Simulation summary

eta-Fe5Si3, indium at the iron position (15-fold site), site fraction 1/20 by r2SCAN (remark: doubtful) -> net spin moment of the cell 33.57 μB
(1 0 0)-oriented TaAsO5 surface (space group P4/n), d_slab = 16.6 Å by HSE06 -> mean distance to the nearest neighbour 1.716 Å, distance between the film's outermost nuclei 16.35 Å, shortest distance between two atoms 1.598 Å
VRu2Ga (space group P42/mmc) by PBEsol+DMFT -> largest lasting moment of a d shell in the paramagnet 0.149 μB, largest instantaneous moment of a d shell 1.771 μB, mass enhancement of the quasiparticles 1.201
2H-SiC (space group P63mc), Rh substituting for Si, 1 in 36 by HLE17 (remark: doubtful) -> computed widest gap near the Fermi level 1.324 eV [observed: undoped SiC (2H, P63mc): band gap = 3.3 eV (298 K, indirect, approximate)]